First-principles data

We ran DFT-r2SCAN on cubic GaAuZr6 in #200 and found that its E_f is -0.37 eV per atom.
We ran DFT-r2SCAN on tetragonal ordered CaGa3.5Al0.5 in #115 and found that its E_f is -0.41 eV per atom.